First-principles data

r²SCAN run on Al2Mn3B2 (Cmmm), ferromagnetic (001) sheets with alternating magnetization finished: volume = 10.9 Å³/atom
mBEEF run on MgSc2HfO (P4/mmm) finished: volume = 17.7 Å³/atom
PBEsol run on InAl5N6 (P2/m) finished: volume = 9.0 Å³/atom
optB86b-vdW run on oxygen (O) (P41212) finished: volume = 17.6 Å³/atom